DFT results

We ran r2SCAN on Au diffusion along the Σ11 (113)[1-10] symmetric tilt grain boundary in fcc Rh (remark: this method missed its lab check) and found that its segregation energy relative to the most stable site in bulk Rh (negative = favourable) is -0.33 eV.